Computed values

tetragonal SrHfO3 [I4/mcm] was studied in HSE06, where its lattice constant a equals 5.731 Å, its lattice constant c equals 8.254 Å, its density equals 7.697 g/cm³, its mean distance to the nearest neighbour equals 2.176 Å, its shortest distance from Hf to its first shell of neighbours equals 2.064 Å and its longest distance from Hf to its first shell of neighbours equals 2.068 Å. Measurements on SrHfO3 (orthorhombic perovskite, Pnma) find a density of 7.6 g/cm³.
Within SCAN, Sc$_2$PSb [P6$_3$/mmc] is found to have an energy of formation of -1.34 eV per atom.
Within HSE06, Mg$_4$CdZnS$_6$ [P2/m] (under an applied pressure of 4 GPa) is found to have a volume of 17.1 Å³ per atom.
Ti$_2$MnRh$_2$AuGa$_2$ [P$\bar{4}$m2] (in the Ti$_2$MnRh$_2$CuGa$_2$ lattice) was studied in AM05, where its density of states within about 0.2 eV of the Fermi level equals 0.378 states/eV per atom.
Within HSE06, Na$_3$Ba$_3$As$_2$Bi [P$\bar{6}$2m] (under an applied pressure of 3 GPa) is found to have a calculated smallest direct gap of 1.361 eV and a hole mass (harmonic mean over directions) of 0.306 m_e.
CoPt3GeSi3 [Pm] was studied in TPSS, where its density of states within about 0.2 eV of the Fermi level equals 0.291 states/eV per atom.
Within LDA, a nanosheet of SnMoS$_4$ (biaxially strained in plane by +3.2%) is found to have an ionization potential of 6.39 eV.
BaPbHgO$_2$Cl$_2$ [Cm] was studied in MACE-MPA-0+D3(BJ) (machine-learned potential), where its energy of formation equals -1.75 eV per atom.
Within HISS, Hf$_5$W$_2$ [R$\bar{3}$m] is found to have a calculated band gap of 0.00 eV.
Within LAK, Ca5B3O9F [Cm] is found to have an onset of strong absorption (10 per μm) of 6.896 eV, a reflectance at 589 nm of 6.520 %, a refractive index at 589 nm of 1.686, an extinction coefficient at 589 nm of 0.000, a refractive index at 193 nm of 2.044 and an extinction coefficient at 193 nm of 0.091.
Within rVV10, TiCr$_2$S$_6$ [C2/m] (ε = +1.5% along [010], all other strain components zero) is found to have a calculated band gap of 0.00 eV.
Within r2SCAN, Cd$_4$Zn$_4$Se$_7$Te [Pmm2] (+3% shear deformation between [001] and [100]) is found to have a hole mass (harmonic mean over directions) of 0.274 m_e, an energy relative to the unstrained cell of 2.072 meV/atom and a shear stress of 0.834 GPa.
Within r2SCAN, Ga$_7$Ge$_5$ [Cm] is found to have a calculated band gap of 0.00 eV.
Within PBEsol, NiSiP$_2$ [P$\bar{4}$m2] (ordered variant in P$\bar{4}$m2) is found to have a density of states within about 0.4 eV of the Fermi level of 0.397 states/eV per atom.
PbGe$_3$O$_8$ [C2/m] was studied in MACE-MPA-0 (machine-learned potential), where its energy of formation equals -1.51 eV per atom.
RbCoC$_4$O$_4$ [I$\bar{4}$] was studied in DD-PBE0, where its calculated smallest direct gap equals 6.915 eV.
NaClF [I4/mmm] was studied in HSEsol, where its calculated smallest direct gap equals 3.713 eV.
Within PET-OMAD-S (machine-learned potential), GeSb$_4$S$_7$ [P$\bar{3}$m1] (remark: doubtful: it includes the strain energy of another functional's geometry) is found to have an energy of formation of -0.25 eV per atom.
Within HSE06, Ta$_3$NbO$_{10}$ [Cm] (ε$_{biax}$ = +0.8% in the (001) plane) is found to have a calculated band gap of 3.28 eV.
Within LDA, MnRhPtNi [Pmmm] is found to have a net moment of 0.92 μB per atom.
Sc$_5$BiTe$_4$ [Immm] was studied in r2SCAN+D3(BJ), where its calculated band gap equals 0.00 eV.
RbAlBiH [R3m] was studied in PBEsol, where its lowest optical phonon at the zone centre (negative if imaginary) equals 60.69 cm⁻¹.
IrCu$_4$Ag [P3m1] was studied in r2SCAN, where its energy of formation equals 0.15 eV per atom.
MnP-type vanadium(II) sulfide (ε$_{biax}$ = -2.4% in the (010) plane) was studied in r2SCAN, where its density of states within about 0.2 eV of the Fermi level equals 0.847 states/eV per atom and its mean in-plane stress, positive in tension equals -7.775 GPa.
monoclinic Zn₄TeSSe₂ [Cm] (ε_[010] = +2.4%, uniaxial) was studied in Stillinger-Weber (force field), where its volume equals 23.8 Å³ per atom.
Within optB86b-vdW, trichromium silicide [Fm$\bar{3}$m] is found to have a bulk modulus of 213 GPa.
Within HSE06, LiHg$_2$TlS$_4$ [I$\bar{4}$2m] is found to have a volume of 24.9 Å³ per atom.
Within GFN1-xTB (tight binding), WPt$_3$S$_8$ [C2/m] is found to have a density of states within about 0.4 eV of the Fermi level of 0.293 states/eV per atom.
Within DD-r2SCANH, Be$_2$Si$_2$PAs$_3$ [C2] is found to have a calculated band gap of 1.68 eV.
Within PBEsol, Sc$_2$CoNiO$_6$ [P2$_1$/c] is found to have a spin polarisation near the Fermi level of 28.02 % and a largest spin moment on one atom of 0.660 μB.
Within PET-OMat-S (machine-learned potential), Sr2LuInTe4 [Cmmm] (P2/m order with 62% unlike pairs) is found to have a volume of 36.1 Å³ per atom.
Ba$_2$SeH$_2$ [I4/mmm] was studied in PET-MAD-S 1.6 (machine-learned potential), where its shear modulus (Hill average) equals 20.43 GPa, its Young's modulus (Hill average) equals 51.27 GPa, its elastic constant C11 equals 82.10 GPa, its elastic constant C12 equals 6.62 GPa, its elastic constant C13 equals 17.10 GPa and its elastic constant C33 equals 67.55 GPa.